{"compound": "initially bare rutile TiO2(110), after replacing 1.7 O per nm² by S", "system": "reaction O(surface) + 1/2 S2(g) → S(surface) + 1/2 O2(g), 1.15 nm² supercell", "method": "RPBE//r2SCAN+rVV10", "remark": "not checked against measurements; sensitive to the slab's thickness", "mean reaction energy (from zero up to this coverage) [eV]": 2.49}